Calculated properties

| formula | symmetry | case | functional | remark | result |
|---|---|---|---|---|---|
| interstitial hydrogen in amorphous gallium zinc oxide (Ga:Zn = 1:1) | - | 162-atom sample no. 3, Fermi level at the conduction band minimum, against ½H2 | HSE06 | a learned potential made the glass; the activation energy is too high, to judge by measurements; the highest saddle's energy is only estimated | E$_{f}$ + E$_{m}$ (lowest formation energy, long-range migration barrier), q = +1 0.89 eV |
| gas-phase reaction Hf(SiCl3)(NMe2)3 → Hf(NMe2)3 + SiCl3 | - | - | r2SCAN-D4//PBE0-D3(BJ) | not checked against measurements | BDE at 298 K 315.6 kJ/mol |
| rhombohedral perovskite LaAlO$_{3}$ | - | N-for-O substitution, charge +3, atom: Al with 4 O at 1.72 to 1.96 Å and 1 N at 1.83 Å, 1.8 Å from the defect | PBEsol ΔSCF on r2SCAN geometries | such values missed their lab check, which had only other elements | Al 2p core-level shift relative to the perfect crystal 0.19 eV |
| added aluminum atom in densified amorphous SiO$_{2}$ | - | mean over cells' lowest sites | DD-PBE0 on r2SCAN geometries | not checked against measurements; the glass is a bond-switching model | E(+/3+) - E$_{VBM}$ 4.36 eV; E(0/+) - E$_{VBM}$ 6.88 eV |
| Si$_{2}$N$_{2}$O | Cmc2$_{1}$, no. 36 | oxygen–silicon divacancy (V$_{O}$–V$_{Si}$), charge -2, atom: Si with 3 N at 1.62 to 1.77 Å and 1 O at 1.67 Å, 3.0 Å from the defect | HSE06 ΔSCF on r2SCAN geometries | such values missed their lab check; the frozen core may make Si's shifts 10 to 20% too large | Si 2p core-level shift relative to the perfect crystal -2.52 eV |
| O-site N dopant in amorphous InGaZnO (In/Ga/Zn = 2/1/2) | - | mean over sites, Fermi level at the conduction band minimum, against ½N2 and ½O2 | HSE06 | a learned potential made the glass; not checked against measurements, and a related check on crystals missed | formation energy in charge state +1 5.29 eV; formation energy in charge state -1 3.96 eV |
| an adatom of Sc on free-standing monolayer h-BN | - | - | HSE06 | the electrons may not be bound; such values missed their lab check | E(−/0) - E$_{VBM}$ 5.49 eV; ε(0/-1) − E$_{vac}$ -1.08 eV |
| amorphous Si3N4 with 4.3 NH2 and 4.3 NH per nm² | - | reaction RuO4 → RuO4* (in which the surface's Si-N bond parts) at a full inhibitor layer of butanoic acid (bound by nPrCOOH + NH2* → C4H7O2* + NH3; 4.3 per nm²), 1.16 nm² cell, gas at 10 Pa | transition-state theory on HSE06-D3(BJ)//r2SCAN+rVV10 | not checked against measurements; from a constrained structure, not a true saddle; its edge-sharing tetrahedra may be unusually reactive; its electronic state is in doubt; one patch of a glass that a learned potential made; the final products' energy is unknown; the slab has a lower form; with estimated vibrations | lg(r$_{net}$ / s⁻¹) per site, competing pathways excluded, T = 150 °C -52.3; lg(r$_{net}$ / s⁻¹) per site, competing pathways excluded, T = 250 °C -42.1; lg(r$_{net}$ / s⁻¹) per site, competing pathways excluded, T = 350 °C -35.2 |
| Sc$_{7}$Cl$_{12}$ | R$\bar{3}$, no. 148 | - | r2SCAN+rVV10//rev-vdW-DF2 | not checked against measurements; has imaginary modes; open d shells are described poorly without a U; counts from a magnetic state of an element, which rev-vdW-DF2 finds nonmagnetic | E$_{f}$ -2.16 eV per atom |
| SiI$_{4}$ adspecies on the Si termination of NiSi$_{2}$(111) | - | - | RPBE//rev-vdW-DF2 | the same calculation in rev-vdW-DF2 missed its lab check; an adsorbate has partly split | adsorption energy ΔE$_{ads}$ (exothermic negative) 0.41 eV; formation energy referenced to gas-phase HI, SiH$_{4}$ and H$_{2}$ -1.91 eV |
| In-Zn-O in the amorphous phase (In:Zn at. ratio 1:3) | - | O atom (bonded to 2 In and 2 Zn; 3.45 Å from the defect) at interstitial H (charge -1; as a hydroxyl; nearest metals Zn at 2.2 Å, In at 2.4 Å, Zn at 2.5 Å, In at 2.6 Å and Zn at 2.6 Å) | HSE06 on r2SCAN geometries | such values missed their lab check; a learned potential made the glass; it may ionize in a larger cell; metals trap two of the electrons, and in HSE06 such forms are almost never as stable as charge +1; includes a lasting rearrangement of the glass; the sign means little, as η is near 1 | C_Q(¹⁷O) -3.14 MHz |
| ferroelectric Pca2_1 ZrO$_{2}$(001) film sandwiched between Ta-terminated TaN(111) electrodes under short-circuit conditions | - | 8 cation planes thick, rock-salt TaN strained to fit the film, abrupt single-domain model, polarization counted from cubic fluorite | TASK on r2SCAN+rVV10 geometries | not checked against measurements; an electrode reconstructed | E$_{z}$ in the film (+z along the out-of-plane polarization) 3.7 MV/cm |
| In-Ga-O in the amorphous phase (In:Ga at. ratio 3:1) | - | Ga atom (bonded to 4 O; 3.99 Å from the defect) at an O vacancy holding one H (charge +1; as H on metal; the missing O was bonded to 3 In and 1 Ga; nearest metals Ga at 1.7 Å, In at 2.2 Å, In at 2.5 Å, Ga at 3.3 Å and In at 3.4 Å) | HSE06 on r2SCAN geometries | such values missed their lab check; a learned potential made the glass | C_Q(⁷¹Ga) 27.1 MHz |
| the gas-phase dissociation Ti(OMe)4(OH2)⁺ → Ti(OMe)3(OH2) + OCH3⁺ (rearranged) | - | - | ωB97M-V//ωB97X-D3(BJ) | not checked against measurements | dissociation energy D_0 2.55 eV |
| interstitial hydrogen in amorphous indium gallium oxide (In:Ga = 1:5) | - | mean over sites | r2SCAN | a learned potential made the glass; not checked against measurements | minimum single-hop proton migration barrier to another O, q = +1 0.76 eV |
| CO/(2×1)-O/W(110) with half a monolayer of threefold-site O | - | coverage 0.88 per nm², intact | RPA@PBEsol//r2SCAN+rVV10 | not checked against measurements | adsorbate binding energy E$_{b}$ (more negative = stronger binding) -0.84 eV |
| Ge4Se3S | P-1 | interstitial B, an ordered alloy | r2SCAN+rVV10 with HSE06 band edges | a lower state may be missing | lowest value of q among the stable charge states -3 e |
| surface reaction NH(ads) → H(ads) + N(ads) on Ni(111) | - | - | r2SCAN+rVV10//rev-vdW-DF2 | the same calculation in rev-vdW-DF2 missed its lab check | barrier height from the adsorbed reactant to the transition state 1.47 eV |
| gas-phase reaction SiCl3(CH2CH2CH3) + SiH(NH2)3 → SiHCl2(CH2CH2CH3) + SiCl(NH2)3 | - | second reactant: a molecular model of a hydride on nitride; surface modeled: silicon nitride | transition-state theory with Eckart tunneling on ωB97M-V//ωB97X-D3(BJ) | not checked against measurements | base-10 logarithm of the high-pressure-limit probability of reaction per collision at 100 °C -24.3; base-10 logarithm of the high-pressure-limit probability of reaction per collision at 200 °C -20.6; base-10 logarithm of the high-pressure-limit probability of reaction per collision at 300 °C -18.2; base-10 logarithm of the high-pressure-limit probability of reaction per collision at 400 °C -16.4 |
| Cl_Ti at the (113) twin boundary in C54 TiSi$_{2}$ | - | one solute atom per 0.72 nm², with a the shortest axis and c the longest | PBEsol | not checked against measurements; a lower, rearranged form isn't counted; the fracture surfaces are metastable | change in Griffith work of interfacial separation per solute atom (Rice-Wang, negative if embrittling), solute at the energetically preferred site on either fracture surface -3.87 eV |
| adsorbate-free Rh(111) | - | surface Rh atom (bonded to H and 9 Rh, and to Si of the adsorbate; 0.1 Å above the adsorbate-free surface's top heavy atom; one of 6 alike) beside reacted trisilylamine (split into H3NSi3 (on Rh) and 6 × H (on Rh)), coverage 1.01 per nm² | r2SCAN on r2SCAN+rVV10 geometries | other products may be lower | Bader charge on Rh in the ground state -0.34 e; atoms-in-molecules (AIM) charge on Rh with the core vacancy present and its charge counted -0.39 e |
| zircon-type HfSiO$_{4}$ | - | vacancy–H defect pair (V$_{Hf}$–H$_{i}$), charge 0, spin 1/2, about C1 symmetry, nucleus: Si with 4 O at 1.60 to 1.70 Å, 1.7 Å from the atom with the most spin | DD-PBE0 on HSE06 geometries | this charge is never the stable one; the isotropic part lacks core polarization | Si-29 contact hyperfine constant 32.6 MHz; ²⁹Si anisotropic hyperfine parameter b (with A∥ = a + 2b) -0.99 MHz |
| amorphous TiO2 with 4.1 OH per nm², carrying the product of O-H* + Ru(PhEt)(Et-chd) → O-Ru(PhEt)(Et-chd·H)* | - | reaction Ru(PhEt)(Et-chd·H)* + H2 → Ru(Et-chd·H)(H2)* + PhEt (with the co-reactant's H-H bond parted), 1.46 nm² cell | optB88-vdW//r2SCAN+rVV10 | not checked against measurements; a lower path may exist; from a constrained structure, not a true saddle; one patch of a glass that a learned potential made; the precursor's own reaction is doubtful | activation energy from the adsorbed state 0.54 eV; saddle-point energy relative to the isolated reactants 0.41 eV |
| gas-phase dissociation HfCl2(NEt2) → HfCl(NEt2) + Cl | - | - | PBE0-D3(BJ)//ωB97X-D3(BJ) | not checked against measurements; the spin-orbit correction may lower a closed shell slightly too much | bond dissociation energy (BDE) at 0 K 5.27 eV |
| gaseous CoH(OH)(CO)2(NO) | - | - | ωB97M-V//ωB97X-D3(BJ) | spin-contaminated | lowest-energy spin multiplicity 1 |
| amorphous InGaZnO$_{4}$ | - | In atom (bonded to 5 O; 3.61 Å from the defect) at interstitial H (charge +1; as a hydroxyl; nearest metals Zn at 2.2 Å, In at 2.6 Å, Ga at 2.7 Å, In at 2.8 Å and Ga at 2.9 Å) | r2SCAN | not checked against measurements; a learned potential made the glass; without the cell's charged background, about 0.2 eV higher per unit of positive charge; with the core hole its sign may differ | In 1s binding energy shift in the initial-state approximation, relative to the In mean in the pristine film 0.28 eV; initial-state chemical shift of the In 1s XPS binding energy from the same atom's defect-free value -0.11 eV |
| adsorbate-free Ru(0001) | - | O atom (bonded to H and C, and to Ru of the surface; donating an H bond to O) of intact adsorbed acetylacetone (enol), coverage 0.99 per nm² | RPBE ΔSCF on r2SCAN+rVV10 geometries | not checked against measurements | core-level O 1s binding-energy shift (relative to O bonded to H and C in gaseous Hacac, after adding the adsorbate-free surface's work function) -1.09 eV |
| AlN | - | Y–H defect pair (Y$_{Al}$–H$_{i}$), in its lowest form at each charge | HSE06 | not checked against measurements | lowest of the three principal elastic dipole components, charge -1, Fermi level pinned to the VBM (positive = lattice dilation) 13.9 eV; elastic dipole P$_{mid}$ (intermediate eigenvalue, positive for outward expansion of the crystal), charge -1, E$_{F}$ = VBM 22.6 eV; largest elastic dipole eigenvalue at charge -1, Fermi energy at the valence-band maximum (positive if the lattice expands) 29.1 eV |
| a Si vacancy near the interface of pseudomorphic Si0.5Ge0.5 on Si(001) | - | 2.1 Å into the Si0.5Ge0.5 from interface 1, at a site bonded to 2 Ge + 2 Si | HSE06 | one site in one model; a nearby site is lower; a lower state of another sort isn't counted; this method missed its lab check | ε(0/-1) − E$_{VBM}$, Si$_{0.5}$Ge$_{0.5}$ 0.32 eV; E$_{C}$ − E$_{t}$ (0/-1, Si$_{0.5}$Ge$_{0.5}$) 0.42 eV; Fermi energy relative to the Si VBM at which charge states 0 and -1 are equally stable 0.83 eV; thermodynamic transition level (0/-1), energy below the conduction band minimum of Si 0.30 eV |
| the reaction CH3OH* → CH3* + OH* on Co(0001) | - | - | rev-vdW-DF2 | not checked against measurements | reaction energy for separately adsorbed reactants and products -0.97 eV |
| the reaction Sc(C2H5)Cp2* → Sc(C2H4)Cp2* + H* on Al/Sc-terminated Al3Sc(111) | - | - | rev-vdW-DF2 | - | C-H bond length in the transition state (breaking bond) 1.70 Å; modulus of the imaginary harmonic frequency of the transition structure on a rigid slab 735 cm^-1; net adsorbate charge at the transition state from Bader analysis -0.46 e; zero-point vibrational energy correction to the forward reaction barrier -0.16 eV |
| gaseous CH2Cl2 | - | name: dichloromethane | r2SCAN-D4//ωB97X-D3(BJ) | - | adiabatic ionisation potential (AIP) 10.76 eV |